Simulation summary

[DFT-HSE06] CsSmS2 (R-3m) (remark: 4f levels left out): computed direct gap Eg^dir = 3.38 eV
[HSE06+D3] Na2PbHg3Cl12 (#10): computed direct gap Eg^dir = 2.64 eV, crystal density = 4.38 g/cm3, signed distance to the hull of all other phases (positive above) = 55 meV per atom
[DFT-HSE06] Rb3BiBr6 (#148): computed direct gap Eg^dir = 4.45 eV
[DFT-HSE06] Rb3Cu3As2 (I-43m): computed direct gap Eg^dir = 1.07 eV
[DFT-HSE06] LiMgH3 (#161): computed direct gap Eg^dir = 5.45 eV
[DFT-HSE06] ScGa3P4 (#121): computed direct gap Eg^dir = 2.34 eV
[DFT-HSE06] CsNaTe (#129): computed direct gap Eg^dir = 2.99 eV
[DFT-HSE06] Cs3KH4 (#217): computed direct gap Eg^dir = 3.34 eV